DFT results

Within r2SCAN, the orthorhombic Sc2MgIr3(100) surface (Cmmm) is found to have a surface energy of 2.1 J/m^2.
Interstitial Fe in ZrCuSiAs-type LaMnAsO (P4/nmm) was studied in r2SCAN, where its single-atom iron binding energy in the host equals -3.12 eV, its ΔV_rel(Fe_i) equals 14.3 Å^3 and its M_tot(host cell + one Fe atom) − M_tot(host cell) equals 2 μ_B.
Within r2SCAN, monoclinic Li2ZrO3 (C2/m) is found to have a density ρ of 4.12 g/cm^3, an energy relative to competing phases of 34 meV/atom and a crystal binding energy relative to isolated atoms of 5.82 eV atom⁻¹. Experiment gives Li2ZrO3 (C2/c) a density of 4150 kg/m³ (298 K, theoretical density).
Within HSE06, Ba4Ti3O10 (Fmm2) is found to have a calculated bandgap energy of 3.7 eV.
Within r2SCAN+rVV10, tetragonal CaSm16Zn7Sb32 (I-42m) (NM calculation) is found to have an atomic volume of 27 A^3/atom.
monoclinic ScHf3N4 (C2/m) was studied in r2SCAN, where its atomic volume equals 12 A^3/atom.
trigonal Ga4V2O9 (P-3c1) was studied in HSE06, where its calculated direct gap Eg^dir equals 2.49 eV, its density ρ equals 5.92 g/cm^3 and its energy relative to competing phases equals 50 meV/atom.
Within r2SCAN+rVV10, rhombohedral ZnGeBiAs (R3m) is found to have a density ρ of 6.49 g/cm^3, an energy relative to competing phases of 266 meV/atom, a crystal binding energy relative to isolated atoms of 2.69 eV atom⁻¹ and a D(EF) of 0.34 per eV per atom.